DFT results

| formula | case | method | Wiberg bond order from Pb to the ligand's alcohol O | lowest Wiberg bond order from Pb to the ligand's carboxyl O | highest Wiberg bond order from Pb to the ligand's carboxyl O | Wiberg bond order from Pb to water |
|---|---|---|---|---|---|---|
| [Pb(C₆H₄O₇)(H₂O)]2− in water | distorted seesaw, singlet, ligand bound by 1 alcohol O and 2 carboxyl O; ligand, in any protonation state: citrate | ωB97M-V/SMD//B3LYP-D4 with no outer waters | 0.52 | 0.26 | 0.35 | 0.16 |